{"compound": "Mg2Rh3Ge", "space_group": "P6_3/mmc", "method": "DFT (r2SCAN)", "magnetization M [μB/atom]": 0.00}
{"compound": "Rb4Sb2O5", "space_group": "P2_1/m", "method": "r²SCAN+rVV10", "formation energy [eV/atom]": -1.69}
{"compound": "Ba3SrB8S16", "space_group": "P422", "system": "temperature: 300", "method": "Boltzmann equation in r²SCAN", "κ_l,avg (300 K, phonon BTE, r2SCAN) [W m-1 K-1]": 7.19, "smallest principal value of the lattice thermal conductivity tensor at room temperature calculated with the r²SCAN functional [W m-1 K-1]": 2.28, "κ_L,max/κ_L,min (r2SCAN, 300 K)": 7.5, "mean relative phonon linewidth at room temperature (r2SCAN) [%]": 1.5}
{"compound": "Th2FeSi3", "space_group": "P6/mmm", "method": "r²SCAN+rVV10", "volumetric mass density [g/cm3]": 8.38, "formation energy with respect to competing phases [meV per atom]": -20, "crystal binding energy relative to isolated atoms [eV/atom]": 6.03, "density of states at the Fermi energy [per eV per atom]": 0.40}
{"compound": "TlCuO", "space_group": "I-4m2", "method": "DFT (r2SCAN)", "volumetric mass density [g/cm3]": 8.28, "formation energy with respect to competing phases [meV per atom]": 16, "crystal binding energy relative to isolated atoms [eV/atom]": 3.52}
{"compound": "SrNiSn2", "space_group": "Cmcm", "method": "r²SCAN, from the optical spectrum", "plasma frequency ω_p of the free electrons [eV]": 4.38}
{"compound": "Cs2SiH2Cl4", "space_group": "I4/mmm", "method": "r²SCAN+rVV10", "atomic volume [Å³/atom]": 28.0}
{"compound": "BeB2CN4", "space_group": "Cm", "method": "hybrid DFT (HSE06)", "calculated energy band gap [eV]": 4.48}